First-principles data

According to HSE06 on r2SCAN geometries, an O atom (bonded to 1 In and 2 Ga; 2.71 Å from the defect) at interstitial H (charge -1; as H on metal; nearest metals In at 1.8 Å, Ga at 2.1 Å, Ga at 2.6 Å, Ga at 2.8 Å and Ga at 2.8 Å) in InGaZnO₄ quenched into the amorphous state at 3 K ps⁻¹ (remark: such values missed their lab check; a learned potential made the glass; usually not the lowest form at this charge; includes a lasting rearrangement of the glass) has a ¹⁷O quadrupolar coupling constant C_Q of 5.48 MHz.
According to transition-state theory on optB88-vdW//r2SCAN+rVV10, the reaction CoCp(CO)2 → Co(C5H5)(CO)* + CO (CoCp(CO)2 = dicarbonyl(cyclopentadienyl)cobalt) at a full inhibitor layer of bis(dimethylamino)dimethylsilane (bound by SiMe2(NMe2)2 + H* → SiC4H12N* + C2H7N; 0.7 per nm²) on methyl-terminated amorphous SiO₂ with residual OH (2.8 Si-CH₃ and 1.4 OH per nm²), a model of SiOCH (surface cell area 1.45 nm², p = 10 Pa) (remark: not checked against measurements; one patch of a glass that a learned potential made; the slab may have a lower form; with estimated vibrations) has a lg(k/s⁻¹) for the reaction starting from the adsorbed state, 250 °C of -10.6.